Calculated properties

According to rev-vdW-DF2, the reaction PbBr2(cr) = PbBr2(g) (chain structure, space group Pnma, 4 formula units per primitive cell) (remark: this method missed its lab check on differences between like compounds; probably too high, as the crystal has no thermal expansion or disorder; the crystal's vibrations may need more k-points) has a ΔS_sub(298 K, 1 bar) of 182 J/(mol K).
At the rev-vdW-DF2 level, the sublimation Al3(NMe2)3H6(s) → Al3(NMe2)3H6(g) (molecular solid, P21/c, 4 f.u. per primitive cell) (remark: this method missed its lab check on differences between like compounds; probably too high, as the crystal has no thermal expansion or disorder) shows a ΔS_sub(298 K, 1 bar) of 189 J/(mol K).